Calculated properties

compound & space group & case & functional & remark & highest zone-center phonon [cm⁻¹] \\
\hline
InAl2Sb3 & Imm2 & - & PET-OMAD-S (machine-learned potential) & without LO-TO splitting & 304 \\
TaIrGe & F-43m & -1% biaxial strain in the (110) plane & PBEsol & without LO-TO splitting & 217 \\
La4O4TeS & Cmmm & - & PBEsol & without LO-TO splitting & 535 \\
PbRu2O6 & P-31m & - & PBEsol & without LO-TO splitting & 614 \\
HfCo2Ag & P4/mmm & on the lattice of HfCo2Cu & r2SCAN & without LO-TO splitting & 289 \\
Ca4TeSe3 & R-3m & on the lattice of Sr4TeSe3 & PBEsol & without LO-TO splitting & 210 \\
strontium aluminate & P6_322 & - & HSE06 & without LO-TO splitting & 1033 \\
PdNiGe & P4/nmm & +1.5% uniaxial deformation along [110] & PET-OMat-S (machine-learned potential) & without LO-TO splitting & 286 \\
HfVB2 & Amm2 & - & PBEsol & without LO-TO splitting & 775 \\
MgHfN2 & R-3m & - & SevenNet-l3i5 (machine-learned potential) & without LO-TO splitting & 637 \\
wurtzite magnesium telluride & - & -0.75% (0001) biaxial strain & PBEsol & without LO-TO splitting & 265 \\
Mg3Zn3S2Se4 & Cm & uniaxially strained by +2% along [010], zero transverse strain & PBEsol & without LO-TO splitting & 334 \\
NaAuSe & F-43m & - & PET-OMAD-S+D3(BJ) (machine-learned potential) & without LO-TO splitting & 229 \\
RbTlO2 & R-3m & - & PET-OMAD-S (machine-learned potential) & without LO-TO splitting & 409 \\
Rb2TiCl4Br2 & I4/mmm & - & HSE06 & without LO-TO splitting & 338 \\
SrMgSSe & R3m & - & r2SCAN & without LO-TO splitting & 267 \\